Computed values

At the PET-OMat-S (machine-learned potential) level, AgTa3 [Cmmm] (at 8 gigapascals) shows an incompressibility of 198 GPa.